First-principles data

With r2SCAN+rVV10, we obtain for tricarbonyl(2,3-dimethylbutadiene)ruthenium adsorbed on amorphous Ta2O5 with 4.7 OH per nm² (1.27 nm² cell) (remark: one patch of a glass that a learned potential made; the slab has a lower form) a dipole moment change per cell upon adsorption (positive end outward = positive) of -0.33 e Å, a ZPE correction to E$_{ads}$ of 0.03 eV and a ΔS$_{ads}$ (harmonic, 250 °C, 1 bar) of -198 J/(mol K). Calculations on the gas-phase dissociative ionization e⁻ + TeH(NHMe) → Te(NHMe)⁺ + H + 2 e⁻ with r2SCAN-D4//ωB97X-D3(BJ) (remark: not checked against measurements; a ground state's spin is unsure) yield a thermodynamic threshold energy at 0 K of 10.19 eV. With ωB97M(2) with measured sublimation enthalpies, we obtain for the reaction Ru(tmm)(CO)3(g) → Ru(s) + 2 C2H2(g) + 3 CO(g) + H2(g) (tmm: trimethylenemethane) (remark: the same calculation in ωB97M-V missed its lab check) a reaction enthalpy at 298 K of 5.89 eV. Calculations on a silicon dopant on a tin site ($\mathrm{Si_{Sn}}$) in cassiterite (tin(IV) oxide) (at the chemical-potential limit giving the lowest formation energy, Δμ(Si) = -3.45 eV, Δμ(Sn) = 0 eV (elemental references)) with r2SCAN with HSE06 band edges + a polaron self-interaction correction (remark: not checked against measurements) yield a defect formation energy ΔH$_D$,q (q = +1, E$_F$ = E$_V$) of 1.12 eV. With PBEsol, we obtain for the band of the antisymmetric Si-O stretch of O bonded to two Si (one mode per cell) at the reacting site before the step O-H* + O-SiCl3* → (O)2SiCl2* + HCl (earlier: SiCl4 binds at O-H and loses Cl as HCl) on a-SiO$_2$ (4.1 OH/nm²) (slab model with a cell area of 1.5 nm²) (remark: one small patch, and a learned potential made the glass) a d$_{avg}$ of the bonds involved in the stretching mode of 1.638 Å. With binary-encounter-Bethe (BEB) theory on Hartree-Fock orbitals with an ωB97M-V threshold, we obtain for gaseous GeClI3 (name: chlorotriiodogermane) (remark: not checked against measurements) a 70 eV total electron ionisation (EI) cross-section of 20.4 Å², a 100 eV total electron ionisation (EI) cross-section of 18.8 Å², a 200 eV total electron ionisation (EI) cross-section of 13.8 Å², a 500 eV total electron ionisation (EI) cross-section of 7.57 Å² and a 1000 eV total electron ionisation (EI) cross-section of 4.47 Å². Calculations on an ordered monolayer of the phosphonic acid C10H6F17O3P (R-PO(OH)2 → RPO3* + H2, R = 1H,1H,2H,2H-perfluorodecyl) on bare Cu(111) with rev-vdW-DF2 (remark: this kind of calculation missed its lab check) yield a surface coverage that minimizes the energy per molecule (out of 2.6, 3.04 and 3.64) of 3.64 molecules/nm². With r2SCAN+rVV10, we obtain for the band of the antisymmetric Mo-O stretch of O bonded to Mo and Zn (one mode per cell) at the reacting site after the step O-H* + MoO2Cl2 → O-MoO2Cl* + HCl on hydroxylated wurtzite ZnO(0001) surface at a bridging OH coverage of 5.6 nm⁻² (slab model with a cell area of 1.1 nm²) (remark: such values missed their lab check in r2SCAN+rVV10; the slab has an unscreened polarization field; the product may have lower forms) a vibrational frequency in the harmonic approximation of 821 cm-1 and a harmonic frequency ω of the deuterated analog (D for H) of 823 cm-1. Calculations on the reaction O-Zr(NMe2)3* → O-Zr(NMe2)(NMeCH2)* + HNMe2 (hydrogen transfer between ligands; following O-H* + Zr(NMe2)4 → O-Zr(NMe2)3* + HNMe2; the grafted Zr is bonded to two O of the surface) on hydroxylated monoclinic ZrO2(-111), with 4.5 bridging OH per nm² (1.33 nm² cell) with RPBE//r2SCAN+rVV10 (remark: not checked against measurements) yield a ΔE$_{rxn}$ (separated products) of 1.40 eV, a reaction energy to separated products at the most favourable site found of 1.05 eV, an energy change of reaction up to the adsorbed products of 0.91 eV and an energy needed to release the adsorbed product into the gas phase of 0.49 eV. Calculations on an O atom (bonded to Mo, and to Ge of the surface) of intact adsorbed MoO2Cl2 on clean (100) surface of germanium with p(2×2) ordering of buckled dimers (coverage 0.78 × 10¹⁴ cm⁻²) with r2SCAN on r2SCAN+rVV10 geometries yield a Q$_{Bader}$ of O (ground state) of -1.00 e. With PBEsol, we obtain for orthorhombic Pca2₁ Hf$_{0.5}$Zr$_{0.5}$O$_2$ ((001) film biaxially strained by +2%, one Hf$_{16}$Zr$_{16}$O$_{64}$ SQS, P reversal in 32 f.u., lowest path found, path unconstrained) (remark: not checked against measurements; the path passes a structure below both polar states; its saddle is one of uniform reversal) a polarization switching barrier of 17.5 meV per formula unit. Calculations on the gas-phase dissociation AcOEt⁻ (in loosely held pieces) → CH3CH2OCO + CH3⁻ (parent molecule: ethyl acetate) with ωB97M-V//ωB97X-D3(BJ) (remark: not checked against measurements; the ion is at best metastable) yield a ΔE$_{diss}$(0 K) of 3.62 eV. With ωB97M-V/SMD//B3LYP-D4 with no outer waters, we obtain for the aqueous equilibrium [WOF5]⁻ + HF ⇌ [WF6(OH)]⁻ (remark: not checked against measurements, and ωB97M-V/SMD's mean absolute error on binding constants is 8.1 log units) a logarithm of the equilibrium constant (log_10 K) at 25 °C of -11.9 and a ΔG°_rxn(25 °C) of 67.7 kJ/mol. Calculations on outward diffusion of O at the Si-terminated CoSi2(111) surface (2.0 O atoms/nm², from its most stable site up to 2.58 Å deep to that on the surface) with rev-vdW-DF2 + harmonic transition-state theory (remark: not checked against measurements; the thin clean slab is slightly more stable with its upper planes slid) yield a log₁₀(k/s⁻¹) at 200 °C of 6.6, a log₁₀(k/s⁻¹) at 300 °C of 7.7 and a log₁₀(k/s⁻¹) at 400 °C of 8.5. Calculations on wurtzite-type Ga$_{0.75}$Sc$_{0.25}$N with yttrium substituted on 4.17% of the cation sites (zero stress, one Ga$_{34}$Sc$_{12}$Y$_2$N$_{48}$ special quasirandom structure (SQS)) with PBEsol (remark: not checked against measurements) yield a piezoelectrically stiffened longitudinal sound velocity along the c axis of 6.93 km/s. Calculations on S substituting for Ru at the Σ5 (310)[001] symmetric tilt grain boundary in RuAl with the CsCl structure (A = 0.84 nm² per solute) with PBEsol (remark: not checked against measurements) yield a Rice-Wang embrittlement energy per solute atom, signed negative for embrittlers and positive for cohesion enhancers, solute at its lowest-energy site on either fracture surface of -1.87 eV.